First-principles data

According to GGA-PBEsol, PdHf2C in Cmcm has a D_calc of 13.04 g/cm³, an energy above the lowest-energy combination of other phases of 56 meV/atom and a total DOS at the Fermi energy of 0.50 per eV per atom. According to r²SCAN+D4, Mo3Ta2Te10 in C2/m has an E_form of -0.34 eV per atom. At the r²SCAN level, HfY2N3 in P-3m1 shows an E_form of -1.97 eV per atom. At the r²SCAN level, MoNb2InO6(100) in Amm2 shows a specific surface energy of 0.09 J m⁻². According to r²SCAN, Sn2GeO4 in P4_2/mbc has an effective static dielectric constant seen by a point charge of 15.3. At the r²SCAN level, the (211) surface of Tb2CdS4 in Pnma shows a specific surface energy of 0.74 J m⁻². At the HSE06, as a correction to r²SCAN+rVV10 level, the (101) surface of RbBa2BiO in P4/mmm (remark: about 0.6 eV more on a face of like energy) shows a HSE06 ionisation potential (IP) for the lowest-energy facet of 1.60 eV and an electron affinity (EA) from the HSE06 hybrid functional of 1.08 eV. At the HSE level, InBi2LuS6 in Pmn2_1 shows a calculated electronic band gap of 2.21 eV. According to r²SCAN, Tc6W42Si11 in Pmm2 has a calculated electronic band gap of 0.00 eV. At the r²SCAN level, ZnGeO3 in C2/c shows a bulk elastic modulus of 166 GPa. According to r²SCAN+rVV10, Cs2PbC14Bi6 in P6/m has a D_calc of 6.02 g/cm³, an E_coh per atom of 5.61 eV per atom and a total DOS at the Fermi energy of 0.31 per eV per atom. According to r²SCAN, Ir4TaSb in I4/mmm has an E_form of -0.44 eV per atom. According to r²SCAN+rVV10, Al4GaS8 in F-43m has a calculated electronic band gap of 0.00 eV. At the r²SCAN+rVV10 level, Ir3K2Sb3 in P6_3/mcm shows a magnetic moment per atom of 0.00 μB/atom. At the r²SCAN+rVV10 level, NbSnO3F in P2_1/c shows an energy above the lowest-energy combination of other phases of 2 meV/atom. At the r²SCAN level, PbAl16Ni31Hf16 in I-4m2 shows an E_form of -0.58 eV per atom.